First-principles data

Compound & Space group & Theory & Surface energy per unit area [J m⁻²] \\
\hline
Ag₂MgSiSeS₃ (010) & #8 & r²SCAN & 0.52 \\